First-principles data

crystal & case & functional & remark & nuclear quadrupole coupling constant C_Q of ¹⁷O [MHz] \\
\hline
reduced-density amorphous InGaZnO$_{4}$ (ρ = 5.53 g cm⁻³) & O atom (bonded to 2 In and 3 Zn; to 1 In and 3 Zn without the defect; 3.58 Å from the defect) at interstitial H (charge +1; as a hydroxyl; nearest metals In at 2.5 Å, Zn at 2.6 Å, In at 2.6 Å, Zn at 2.7 Å and Ga at 2.9 Å) & LAK on r2SCAN geometries & such values missed their lab check; a learned potential made the glass; includes a lasting rearrangement of the glass & -2.07 \\